{"formula": "TbSm2Cs3Te6", "sg": "C2/m", "xc": "r²SCAN+rVV10 shifted to the HSE06 gap", "remark": "4f levels left out", "calculated absorption onset energy minus bandgap [eV]": 0.83, "direct absorption onset at α = 10 μm⁻¹ [eV]": 2.78, "direct contribution to the absorption coefficient at 589 nm [per μm]": 0.00, "photovoltaic efficiency limit of a 0.5 μm film from direct optical transitions [%]": 5.8}